First-principles data

GGA-PBE predicts that a (0 1 0)-oriented surface of TiWAl6 (C2/m, monoclinic) (film 5.7 angstroms in thickness) has a vacuum work function of 4.38 eV. optB88-vdW gives ordered HfMo0.5W0.5Fe4 (P3m1, trigonal) (remark: doubtful) a magnetic moment of 0.18 μ_B/atom.